Simulation summary

Q: What does optB88-vdW give for Hf3STe2Se3 [P1, #1] (remark: doubtful: it includes the strain energy of another functional's geometry)?
A: The ΔH_mix relative to Hf3SSe5 (R3) and Hf3STe5 (R3) is 6.652 meV per atom.

Q: What does LDA give for Hf3STe3Se2 [P1, #1] (remark: doubtful: it includes the strain energy of another functional's geometry)?
A: The ΔH_mix relative to Hf3SSe5 (R3) and Hf3STe5 (R3) is 6.929 meV per atom.